DFT results

DFT (r2SCAN) gives NaZr3O2N2 [No. 194] a volume of 12.2 Å³ per atom.

DFT (r2SCAN) predicts that a neutral vacant Cu site in CuAlGeSiP4 [No. 82] has a change of the net moment by a vacancy of 0.00 μB.

DFT (r2SCAN) gives a (010)-oriented surface of Be8Ge8BiP15 [No. 1] a surface energy of 1.02 J/m².

hybrid DFT (HSE06) predicts that SrLaMnAlO6 [No. 216] has a calculated least direct gap of 3.27 eV.

DFT (r2SCAN) gives Sc5Th2Zr3C3N7 [No. 8] a calculated band gap of 0.00 eV.

hybrid DFT (HSE06) gives Ra4TiO6 [No. 139] a calculated least direct gap of 3.20 eV.

r2SCAN+rVV10 predicts that CsAs2Se3 [No. 62] has a net magnetic moment of 0.00 μB per atom.

vdW-DF-cx gives NiPd2Te4 [No. 156] a density of 8.56 g/cm³, an energy above competing phases of 25 meV/atom and a states at Fermi level of 0.53 per eV per atom.

DFT (r2SCAN) predicts that LiGdAg2Ir2(SO4)6 [No. 9] has a formation energy of -1.45 eV per atom.

DFT-PBEsol gives CsNi3Ge2Si2 [No. 166] a bulk modulus of 27 GPa.

DFT (r2SCAN) predicts that NbRh4Zn5 [No. 65] has a density of 9.96 g/cm³, an energy above competing phases of 25 meV/atom, a cohesive energy of 4.04 eV/atom and a states at Fermi level of 0.22 per eV per atom.

DFT (r2SCAN) predicts that MgSc4N4 [No. 87] has a net magnetic moment of 0.00 μB per atom.

DFT (r2SCAN) predicts that Ag3HgRu4O12 [No. 160] has a volume of 13.0 Å³ per atom.

r2SCAN+rVV10 predicts that KB2C4N [No. 1] has a volume of 12.8 Å³ per atom.

the study of doping limits (r2SCAN, against HSE06's band edges) gives 2H-copper aluminum oxide a p-type doping limit above the valence-band top of -1.51 eV and a n-type doping limit below the conduction-band bottom of 1.28 eV.

r2SCAN+rVV10 gives Mg2HfTiN4 [No. 15] a net magnetic moment of 0.00 μB per atom.

DFT (r2SCAN) predicts that La2N3H3 [P-1] has a bulk modulus of 58 GPa.

r2SCAN+rVV10 gives a (40-3)-oriented surface of TaOI3 (tantalum oxytriiodide) [No. 12] a surface energy of 0.15 J/m².

r2SCAN+U+rVV10 gives CaNi9O10 [No. 123] a formation energy of -1.38 eV per atom.

DFT (r2SCAN) gives Ca2CuAlAs2Se [No. 10] a net magnetic moment of 0.00 μB per atom.

r2SCAN+rVV10 predicts that Ti3Ta3Ru8Sn2 [No. 221] (remark: the magnetic order is undecided) has a net magnetic moment of 0.05 μB per atom.

DFT (r2SCAN) predicts that Ca2CoSi [R3m] has a bulk modulus of 31 GPa.

hybrid DFT (HSE06) predicts that Cd2SnSiP4 [No. 82] has a calculated band gap of 1.96 eV.

DFT (r2SCAN) predicts that Rb2Pd3Se4 [No. 69] has a net magnetic moment of 0.00 μB per atom.